Simulation summary

organosilicate glass (SiCOH) with two methyl groups to three Si (modelled as Si27C18O45H54), reaction Si-CH3 + H2O → Si-OH + CH4 of one molecule with one Si-CH3 bond, at one 1.84 Å bond picked as typical, with the attacked Si bonded to 3 O and 1 C, and the leaving C to 3 H and 1 Si at angles of 109°, 110° and 113° to the bond; r2SCAN on r2SCAN+rVV10 geometries (remark: not checked against measurements; the glass is a bond-switching model); ΔE(free molecule + empty glass → pre-reaction complex): -0.24 eV
Si36F8O68 model of FSG (SiOF) containing 7 atom % F, reaction Si-O + HF → Si-F + H-O of one molecule with one Si-O bond, at one 1.62 Å bond picked as typical, with the attacked Si bonded to 4 O, and the leaving O to 2 Si at an angle of 142° to the bond; r2SCAN on r2SCAN+rVV10 geometries (remark: not checked against measurements; the glass is a bond-switching model); ΔE(free molecule + empty glass → pre-reaction complex): -0.37 eV
amorphous SiBCN with 8% H (modelled as Si28B24N54C8H10), reaction B-N + H2O → B-OH + H-N of one molecule with one B-N bond, at one 1.44 Å bond picked for a low product, with the attacked B bonded to 2 N and 1 C, and the leaving N to 1 H and 2 B at angles of 104° and 114° to the bond; r2SCAN+rVV10 (remark: not checked against measurements; the glass is a bond-switching model; this glass's gap and easiest reactions may be those of defects); ΔE(free molecule + empty glass → pre-reaction complex): -0.24 eV
borophosphosilicate glass with three B and two P to 14 Si (modelled as Si28B6P4O75), reaction Si-O + NH3 → Si-NH2 + H-O of one molecule with one Si-O bond, at one 1.65 Å bond picked for a low product, with the attacked Si bonded to 4 O, and the leaving O to 1 P and 1 Si at an angle of 137° to the bond; rev-vdW-DF2 on r2SCAN+rVV10 geometries (remark: not checked against measurements; the glass is a bond-switching model); ΔE(free molecule + empty glass → pre-reaction complex): -0.18 eV
hydrogenated amorphous carbon (a-C:H) with 36% H (modelled as C96H54), reaction C=C + HF → C(F)-CH of one molecule with one C=C bond, at one 1.32 Å bond picked as typical, with the attacked C bonded to 3 C, and the double bond's other C to 3 C at angles of 116° and 126° to the bond; r2SCAN+rVV10 (remark: not checked against measurements; the glass is a bond-switching model); ΔE(free molecule + empty glass → pre-reaction complex): -0.56 eV
hydrogenated amorphous silicon carbide (a-SiC:H, 42 at.% H, Si40C44H60 cell), reaction Si-C + H2O → Si-OH + H-C of one molecule with one Si-C bond, at one 1.9 Å bond picked for a low transition state, with the attacked Si bonded to 4 C, and the leaving C to 4 Si at angles of 86°, 121° and 122° to the bond; r2SCAN+rVV10 (remark: not checked against measurements; the glass is a bond-switching model); ΔE(free molecule + empty glass → pre-reaction complex): -0.31 eV
OSG (SiCOH) with one methyl group per Si atom (modeled as Si22C22O33H66), reaction Si-O + H2 → Si-H + H-O of one molecule with one Si-O bond, at one 1.64 Å bond picked as typical, with the attacked Si bonded to 2 O and 2 C, and the leaving O to 2 Si at an angle of 149° to the bond; r2SCAN+rVV10 (remark: not checked against measurements; the glass is a bond-switching model); ΔE(free molecule + empty glass → pre-reaction complex): 0.03 eV
a-SiOCN containing 11 at.% H (Si40O40N18C10H14 cell), reaction Si-N + NH3 → Si-NH2 + H-N of one molecule with one Si-N bond, at one 1.77 Å bond picked as typical, with the attacked Si bonded to 1 O, 2 N and 1 C, and the leaving N to 3 Si at angles of 107° and 122° to the bond; r2SCAN+rVV10 (remark: not checked against measurements; the glass is a bond-switching model; other bonds change too); ΔE(free molecule + empty glass → pre-reaction complex): 1.53 eV
Ta2O5 glass, reaction Ta-O + H2O → Ta-OH + H-O of one molecule with one Ta-O bond, at one 2.07 Å bond picked as typical, with the attacked Ta bonded to 6 O, and the leaving O to 3 Ta at angles of 106° and 106° to the bond; rev-vdW-DF2 on r2SCAN+rVV10 geometries (remark: not checked against measurements; a learned potential made the glass; other bonds change too; the search is unsure in glasses with a metal); ΔE(free molecule + empty glass → pre-reaction complex): 0.27 eV
Si2N2O glass, reaction Si-O + H2O → Si-OH + H-O of one molecule with one Si-O bond, at one 1.67 Å bond picked for a low product, with the attacked Si bonded to 2 O and 2 N, and the leaving O to 2 Si at an angle of 89° to the bond; rev-vdW-DF2 on r2SCAN+rVV10 geometries (remark: not checked against measurements; a learned potential made the glass); ΔE(free molecule + empty glass → pre-reaction complex): 0.11 eV
ZrO2 glass, reaction Zr-O + NH3 → Zr-NH2 + H-O of one molecule with one Zr-O bond, at one 2.03 Å bond picked for a low transition state, with the attacked Zr bonded to 7 O, and the leaving O to 3 Zr at angles of 106° and 110° to the bond; rev-vdW-DF2 on r2SCAN+rVV10 geometries (remark: not checked against measurements; a learned potential made the glass; other bonds change too; the search is unsure in glasses with a metal); ΔE(free molecule + empty glass → pre-reaction complex): -0.18 eV
organosilicate glass (SiCOH) with CH2 as a quarter of its bridges (modelled as Si32C16O48H32), reaction Si-O + H2 → Si-H + H-O of one molecule with one Si-O bond, at one 1.63 Å bond picked as typical, with the attacked Si bonded to 4 O, and the leaving O to 2 Si at an angle of 128° to the bond; rev-vdW-DF2 on r2SCAN+rVV10 geometries (remark: not checked against measurements; the glass is a bond-switching model); ΔE(free molecule + empty glass → pre-reaction complex): -0.12 eV
amorphous GeS2, reaction S-S + HF → S-F + H-S of one molecule with one S-S bond, at one 2.05 Å bond picked for a low transition state and as typical, with the attacked S bonded to 1 S and 1 Ge, and the leaving S to 1 S and 1 Ge at an angle of 100° to the bond; PBE0-D3(BJ) on r2SCAN+rVV10 geometries (remark: not checked against measurements; a learned potential made the glass); ΔE(free molecule + empty glass → pre-reaction complex): -0.29 eV
SiOₓ glass (x = 1.5, simulated as Si44O66), reaction Si-Si + H2O → Si-OH + H-Si of one molecule with one Si-Si bond, at one 2.41 Å bond picked for a low transition state, with the attacked Si bonded to 2 O and 2 Si, and the leaving Si to 4 Si at angles of 97°, 118° and 121° to the bond; r2SCAN on r2SCAN+rVV10 geometries (remark: not checked against measurements; the glass is a bond-switching model); ΔE(free molecule + empty glass → pre-reaction complex): 0.12 eV
densified non-crystalline SiO2, reaction Si-O + HF → Si-F + H-O of one molecule with one Si-O bond, at one 1.63 Å bond picked as typical, with the attacked Si bonded to 4 O, and the leaving O to 2 Si at an angle of 148° to the bond; rev-vdW-DF2 on r2SCAN+rVV10 geometries (remark: not checked against measurements; the glass is a bond-switching model); ΔE(free molecule + empty glass → pre-reaction complex): 0.80 eV
phosphosilicate glass with one P to eight Si (modelled as Si32P4O74), reaction Si-O + H2 → Si-H + H-O of one molecule with one Si-O bond, at one 1.63 Å bond picked as typical, with the attacked Si bonded to 4 O, and the leaving O to 2 Si at an angle of 130° to the bond; r2SCAN on r2SCAN+rVV10 geometries (remark: not checked against measurements; the glass is a bond-switching model); ΔE(free molecule + empty glass → pre-reaction complex): -0.03 eV
amorphous SiCN:H with a hydrogen content of 39 at.% (simulation cell Si36N22C28H54), reaction Si-C + HCl → Si-Cl + H-C of one molecule with one Si-C bond, at one 1.89 Å bond picked for a low transition state and for a low product, with the attacked Si bonded to 1 H, 1 N and 2 C, and the leaving C to 1 H and 3 Si at angles of 90°, 110° and 146° to the bond; r2SCAN+rVV10 (remark: not checked against measurements; the glass is a bond-switching model); ΔE(free molecule + empty glass → pre-reaction complex): -0.45 eV
TiO2 glass, reaction Ti-O + HF → Ti-F + H-O of one molecule with one Ti-O bond, at one 1.78 Å bond picked for a low transition state, with the attacked Ti bonded to 5 O, and the leaving O to 2 Ti at an angle of 131° to the bond; r2SCAN on r2SCAN+rVV10 geometries (remark: not checked against measurements; a learned potential made the glass; other bonds change too; the search is unsure in glasses with a metal; the energy may include a settling of the glass); ΔE(free molecule + empty glass → pre-reaction complex): -0.13 eV
H-free amorphous silicon oxycarbide with 9 at.% C (Si42C10O64 model), reaction Si-C + H2O → Si-OH + H-C of one molecule with one Si-C bond, at one 1.89 Å bond picked as typical, with the attacked Si bonded to 3 O and 1 C, and the leaving C to 4 Si at angles of 107°, 114° and 117° to the bond; rev-vdW-DF2 on r2SCAN+rVV10 geometries (remark: not checked against measurements; the glass is a bond-switching model); ΔE(free molecule + empty glass → pre-reaction complex): -0.03 eV
GeSe2 glass, reaction Se-Se + HF → Se-F + H-Se of one molecule with one Se-Se bond, at one 2.41 Å bond picked for a low transition state and for a low product, with the attacked Se bonded to 1 Ge and 1 Se, and the leaving Se to 1 Ge and 1 Se at an angle of 86° to the bond; r2SCAN on r2SCAN+rVV10 geometries (remark: not checked against measurements; a learned potential made the glass); ΔE(free molecule + empty glass → pre-reaction complex): -0.41 eV
amorphous Hf2Si2O5N2, reaction Si-N + NH3 → Si-NH2 + H-N of one molecule with one Si-N bond, at one 1.69 Å bond picked as typical, with the attacked Si bonded to 2 O and 2 N, and the leaving N to 3 Si at angles of 120° and 151° to the bond; r2SCAN+rVV10 (remark: not checked against measurements; a learned potential made the glass; other bonds change too; the search is unsure in glasses with a metal); ΔE(free molecule + empty glass → pre-reaction complex): -1.62 eV
GeO2 glass, reaction Ge-O + HF → Ge-F + H-O of one molecule with one Ge-O bond, at one 1.76 Å bond picked for a low transition state, with the attacked Ge bonded to 4 O, and the leaving O to 2 Ge at an angle of 110° to the bond; rev-vdW-DF2 on r2SCAN+rVV10 geometries (remark: not checked against measurements; a learned potential made the glass; other bonds change too); ΔE(free molecule + empty glass → pre-reaction complex): -0.59 eV
hydrogenated amorphous silicon carbonitride (SiCN:H) with 21% H (modelled as Si46N32C26H28), reaction Si-N + H2O → Si-OH + H-N of one molecule with one Si-N bond, at one 1.79 Å bond picked as typical, with the attacked Si bonded to 4 N, and the leaving N to 3 Si at angles of 115° and 124° to the bond; r2SCAN on r2SCAN+rVV10 geometries (remark: not checked against measurements; the glass is a bond-switching model; other bonds change too; this glass's gap and easiest reactions may be those of defects); ΔE(free molecule + empty glass → pre-reaction complex): 0.59 eV
SiO2 (amorphous, Si:OH = 6:1, model formula Si36O75H6), reaction Si-OH + H2O → Si-OH + H2O of one molecule with one Si-OH bond, at one 1.62 Å bond picked for a low product, with the attacked Si bonded to 4 O, and the leaving O to 1 H and 1 Si at an angle of 116° to the bond; r2SCAN+rVV10 (remark: not checked against measurements; the glass is a bond-switching model); ΔE(free molecule + empty glass → pre-reaction complex): -0.09 eV